Calculated properties

formula & symmetry & system & functional & electronic band gap used (HSE06 hybrid functional, spin-orbit effects included) [eV] \\
\hline
PdS2 & P21/c & temperature: 600, bands: hse06, carriers: electrons, doping: 19 & r²SCAN's bands fitted to HSE06's (with spin-orbit coupling) & 1.49 \\
Be2 Hg1 Te3 & Fdd2 & temperature: 900, bands: hse06, carriers: holes, doping: 19 & r²SCAN's bands fitted to HSE06's (with spin-orbit coupling) & 1.85 \\
Bi1 O6 Ra2 Y1 & Fm-3m & temperature: 900, bands: hse06, carriers: electrons, doping: 19 & r²SCAN's bands fitted to HSE06's (with spin-orbit coupling) & 3.61 \\
ordered Sn0.5Ge0.5Te & R3m & - & r²SCAN's bands fitted to HSE06's (with spin-orbit coupling) & 0.21 \\
Cu1 S3 Tl1 Zr1 & Cmcm & temperature: 900, bands: hse06, carriers: electrons, doping: 19 & r²SCAN's bands fitted to HSE06's (with spin-orbit coupling) & 1.54 \\
Au1 Cu1 Ga2 Te4 & Pc & temperature: 600, bands: hse06, carriers: holes, doping: 19 & r²SCAN's bands fitted to HSE06's (with spin-orbit coupling) & 0.72 \\
MgGe3Te4 & Cm & temperature: 600, bands: hse06, carriers: holes, doping: 19 & r²SCAN's bands fitted to HSE06's (with spin-orbit coupling) & 0.47 \\
Hf1 Os2 Si1 & Fm-3m & temperature: 900, bands: hse06, carriers: holes, doping: 19 & r²SCAN's bands fitted to HSE06's (with spin-orbit coupling) & 0.94 \\
ordered RuGe0.5Si0.5 & P2_1 & temperature: 600, bands: hse06, carriers: holes, doping: 19 & r²SCAN's bands fitted to HSE06's (with spin-orbit coupling) & 0.53 \\
Cd4Sb4AsP3 & C2 & temperature: 600, bands: hse06, carriers: electrons, doping: 19 & r²SCAN's bands fitted to HSE06's (with spin-orbit coupling) & 0.99 \\
Bi1 Na1 Se1 Te1 & R3m & temperature: 300, bands: hse06, carriers: holes, doping: 19 & r²SCAN's bands fitted to HSE06's (with spin-orbit coupling) & 0.93 \\
Zn2SnSiAs4 & I-4 & - & r²SCAN's bands fitted to HSE06's (with spin-orbit coupling) & 1.29 \\
chalcopyrite copper gallium telluride & I-42d & temperature: 600, bands: hse06, carriers: electrons, doping: 19 & r²SCAN's bands fitted to HSE06's (with spin-orbit coupling) & 1.13 \\
ZnIr2Se4 & Fd-3m & temperature: 600, bands: hse06, carriers: electrons, doping: 19 & r²SCAN's bands fitted to HSE06's (with spin-orbit coupling) & 1.60 \\
CdTe2 & Pbca & temperature: 600, bands: hse06, carriers: electrons, doping: 19 & r²SCAN's bands fitted to HSE06's (with spin-orbit coupling) & 0.94 \\
AgCuAl2Te4 & I-42m & temperature: 600, bands: hse06, carriers: electrons, doping: 19 & r²SCAN's bands fitted to HSE06's (with spin-orbit coupling) & 1.30 \\